PBEsol on HSE06 geometries predicts that Cl on O's site next to N on O's site in monoclinic ZrO2 [P21/c] (charge -1, spin 1/2, on the O site with 4 Zr at a mean 2.21 Å and the O site with 3 Zr at a mean 2.09 Å, about C1 symmetry) has a net spin on all the Cl atoms of 0.01 electrons, a net spin on all the N atoms of 0.00 electrons, a net spin on all the O atoms of 0.30 electrons and a net spin on all the Zr atoms of 0.68 electrons.